Calculated properties

compound	symmetry	case	functional	result
CaYAlSiO6	Pc	(001) surface	r2SCAN	surface energy σ 1.56 J m⁻²
AsPO5	No. 19	-	HSE06, on the structure from r2SCAN, of the electrons alone, at long wavelengths	birefringence Δn calculated with HSE06 0.049; refractive index from the HSE06 hybrid functional 1.720